| Compound | System | Functional | Remark | ΔBE Cl 2p3/2 vs. gaseous TaCl5 reference averaged over 5 Cl atoms bonded to Ta [eV] |
|---|---|---|---|---|
| amorphous HfO2 surface at a coverage of 6.7 OH per nm² | Cl atom (bonded to Ta; accepting an H bond from O; one of 3 alike) of intact adsorbed TaCl5, coverage 0.84 × 10¹⁴ cm⁻² | PBEsol ΔSCF on r2SCAN+rVV10 geometries | not checked against measurements; one small patch, and a learned potential made the glass; a bond of the surface opens | -2.97 |